## LuNi (Pm-3m)
r²SCAN results
transport spin polarisation Pt (negative for minority spin): 0.00 %
ωp,min over all directions: 6.64 eV
highest Drude plasma frequency along any direction: 6.64 eV
ρλ figure of merit: 7.8 10⁻¹⁶ Ω m²
ρ0λ along the optimal transport axis: 7.8 10⁻¹⁶ Ω m²
worst-axis ρλ product: 7.8 10⁻¹⁶ Ω m²

## Sc2Rh3Al9 (C2/c)
r²SCAN results
transport spin polarisation Pt (negative for minority spin): 0.00 %
ωp,min over all directions: 2.28 eV
highest Drude plasma frequency along any direction: 3.72 eV
ρλ figure of merit: 21.8 10⁻¹⁶ Ω m²
ρ0λ along the optimal transport axis: 17.4 10⁻¹⁶ Ω m²
worst-axis ρλ product: 36.5 10⁻¹⁶ Ω m²

## Ta3MoNi2 intermetallic (Fmm2)
r²SCAN results
transport spin polarisation Pt (negative for minority spin): 0.00 %
ωp,min over all directions: 3.06 eV
highest Drude plasma frequency along any direction: 3.69 eV
ρλ figure of merit: 13.8 10⁻¹⁶ Ω m²
ρ0λ along the optimal transport axis: 12.3 10⁻¹⁶ Ω m²
worst-axis ρλ product: 15.4 10⁻¹⁶ Ω m²

## PrRu2Si2 (I4/mmm)
r²SCAN results
transport spin polarisation Pt (negative for minority spin): 0.00 %
ωp,min over all directions: 3.92 eV
highest Drude plasma frequency along any direction: 5.94 eV
ρλ figure of merit: 14.4 10⁻¹⁶ Ω m²
ρ0λ along the optimal transport axis: 9.7 10⁻¹⁶ Ω m²
worst-axis ρλ product: 18.9 10⁻¹⁶ Ω m²

## NiRu3Al4 intermetallic (P4/mmm)
r²SCAN results
transport spin polarisation Pt (negative for minority spin): 0.00 %
ωp,min over all directions: 4.97 eV
highest Drude plasma frequency along any direction: 4.99 eV
ρλ figure of merit: 11.6 10⁻¹⁶ Ω m²
ρ0λ along the optimal transport axis: 11.6 10⁻¹⁶ Ω m²
worst-axis ρλ product: 11.6 10⁻¹⁶ Ω m²

## TaNi intermetallic (P4/nmm)
r²SCAN results
transport spin polarisation Pt (negative for minority spin): 0.00 %
ωp,min over all directions: 3.88 eV
highest Drude plasma frequency along any direction: 5.27 eV
ρλ figure of merit: 10.7 10⁻¹⁶ Ω m²
ρ0λ along the optimal transport axis: 9.2 10⁻¹⁶ Ω m²
worst-axis ρλ product: 15.8 10⁻¹⁶ Ω m²

## TmLu3Al8 intermetallic (R3m)
r²SCAN results
transport spin polarisation Pt (negative for minority spin): 0.00 %
ωp,min over all directions: 3.78 eV
highest Drude plasma frequency along any direction: 4.03 eV
ρλ figure of merit: 15.5 10⁻¹⁶ Ω m²
ρ0λ along the optimal transport axis: 14.9 10⁻¹⁶ Ω m²
worst-axis ρλ product: 16.7 10⁻¹⁶ Ω m²

## La2Al9 intermetallic (Cmcm)
r²SCAN results
transport spin polarisation Pt (negative for minority spin): 0.00 %
ωp,min over all directions: 3.03 eV
highest Drude plasma frequency along any direction: 4.10 eV
ρλ figure of merit: 18.8 10⁻¹⁶ Ω m²
ρ0λ along the optimal transport axis: 16.1 10⁻¹⁶ Ω m²
worst-axis ρλ product: 26.2 10⁻¹⁶ Ω m²

## ScHf3Al8 intermetallic (R3m)
r²SCAN results
transport spin polarisation Pt (negative for minority spin): 0.00 %
ωp,min over all directions: 2.47 eV
highest Drude plasma frequency along any direction: 2.55 eV
ρλ figure of merit: 28.7 10⁻¹⁶ Ω m²
ρ0λ along the optimal transport axis: 28.2 10⁻¹⁶ Ω m²
worst-axis ρλ product: 28.9 10⁻¹⁶ Ω m²

## WIr2 (Pbcm)
r²SCAN results
transport spin polarisation Pt (negative for minority spin): 0.00 %
ωp,min over all directions: 2.70 eV
highest Drude plasma frequency along any direction: 3.59 eV
ρλ figure of merit: 18.5 10⁻¹⁶ Ω m²
ρ0λ along the optimal transport axis: 13.6 10⁻¹⁶ Ω m²
worst-axis ρλ product: 24.7 10⁻¹⁶ Ω m²

## ZrMnAl intermetallic (Imma)
r²SCAN results
transport spin polarisation Pt (negative for minority spin): 19 %
ωp,min over all directions: 2.86 eV
highest Drude plasma frequency along any direction: 3.70 eV
ρλ figure of merit: 16.1 10⁻¹⁶ Ω m²
ρ0λ along the optimal transport axis: 13.1 10⁻¹⁶ Ω m²
worst-axis ρλ product: 18.5 10⁻¹⁶ Ω m²

## BaAl4 intermetallic (I4/mmm)
r²SCAN results
transport spin polarisation Pt (negative for minority spin): 0.00 %
ωp,min over all directions: 2.25 eV
highest Drude plasma frequency along any direction: 4.43 eV
ρλ figure of merit: 26.6 10⁻¹⁶ Ω m²
ρ0λ along the optimal transport axis: 20.7 10⁻¹⁶ Ω m²
worst-axis ρλ product: 62.7 10⁻¹⁶ Ω m²

## tetragonal Mo5Si3 (I4/mcm)
r²SCAN results
transport spin polarisation Pt (negative for minority spin): 0.00 %
ωp,min over all directions: 3.21 eV
highest Drude plasma frequency along any direction: 3.51 eV
ρλ figure of merit: 16.1 10⁻¹⁶ Ω m²
ρ0λ along the optimal transport axis: 15.3 10⁻¹⁶ Ω m²
worst-axis ρλ product: 18.0 10⁻¹⁶ Ω m²